DFT results

Calculations on ZrIrBi [F-43m] with r²SCAN yield a ΔEf of -0.79 eV per atom.

Calculations on BiYSe3 [R3m, no. 160] with r²SCAN yield a ΔEf of -1.28 eV per atom.